Computed values

With r²SCAN, we obtain for the 102 O atoms in amorphous indium zinc oxide with an atomic In:Zn ratio of 5:1 (defect-free, quenched sample 5) (remark: not checked against measurements; a learned potential made the glass) a width (standard deviation) of the distribution of initial-state 1s shifts over oxygen atoms of 0.31 eV, a lowest initial-state O 1s BE shift relative to the site average of -0.65 eV and a highest O 1s binding energy shift from the atoms' average in the initial-state approximation of 0.92 eV. With r²SCAN, we obtain for the 99 O atoms in amorphous indium gallium zinc oxide with an atomic ratio of In:Ga:Zn = 2:1:1 (defect-free, quenched sample 8) (remark: not checked against measurements; a learned potential made the glass) a width (standard deviation) of the distribution of initial-state 1s shifts over oxygen atoms of 0.37 eV, a lowest initial-state O 1s BE shift relative to the site average of -0.91 eV and a highest O 1s binding energy shift from the atoms' average in the initial-state approximation of 1.08 eV.